Simulation summary

| formula | space group | case | theory | remark | result |
|---|---|---|---|---|---|
| MgAg2SiO4 | I-4 | - | HSE06@PBE | - | calculated minimum direct energy gap 2.682 eV |
| Ti8Si5Ge3 | C2/m | -2% biaxial strain in the (100) plane | GGA-PBE | - | volume per atom 15 Å³ per atom |
| orthorhombic O6 Pb1 Sn1 Zr2 | Pmm2 | -0.75% uniaxial strain along [010] | HSE06@PBE | - | calculated minimum direct energy gap 2.764 eV |
| SrB6 | Pm-3m | -1.6% uniaxial strain along [110] | vdW-DF-C09 | - | lowest zone-centre optic mode frequency (negative when imaginary) 162.7 cm⁻¹ |
| InGaS2 | P-3m1 | on the lattice of InGaSe2 | HSE06@PBE | - | calculated minimum direct energy gap 1.188 eV |
| cubic Ag1 Mn1 | Pm-3m | - | SevenNet-0 (machine-learned potential) | not the ground state | ΔH$_{f}$ 0.2 eV per atom |
| tetragonal ordered Mg$_{0.5}$Zn$_{0.5}$O | P-4m2 | +1.8% shear strain between [110] and [001] | rigid-ion Morse (force field) | - | lowest zone-centre optic mode frequency (negative when imaginary) 125.6 cm⁻¹ |
| S2 Zr1 | - | freestanding sheet, +0.75% biaxial strain in its plane | LDA | - | E(ε) − E(0) 0.888 meV/atom; average in-plane stress σ$_{2D}$ (+ tensile, − compressive) 0.707 N/m |